Computed values

| Compound | System | Method | Remark | E_act vs. separately adsorbed reactants [eV] |
|---|---|---|---|---|
| the reaction C2H4* + O* → CH2CH* + OH* on Rh(111) | - | optB88-vdW//rev-vdW-DF2 | the same calculation in rev-vdW-DF2 missed its lab check | 1.53 |
| reaction Ru(cymene)* + O* → Ru* + cyclo[C(CH(CH3)2)CHCHC(CH3)(O)CHCH]* on Ru(10-15) | cymene: p-cymene | RPBE//rev-vdW-DF2 | only an estimate, as no saddle converged | 3.23 |
| elementary step cyclo[C(CHC)CCCHCHCH]* + O* -> cyclo[C(CC)CCCHCHCH]* + OH* on the Mo(321) surface | - | optB88-vdW//rev-vdW-DF2 | the same calculation in rev-vdW-DF2 missed its lab check | 1.83 |
| CCHCH2CHCCH2CH2CO* + O* → CCHCH2CHCCHCH2CO* + OH* step on the (111) surface of Ir | - | r2SCAN+rVV10//rev-vdW-DF2 | the same calculation in rev-vdW-DF2 missed its lab check | 1.34 |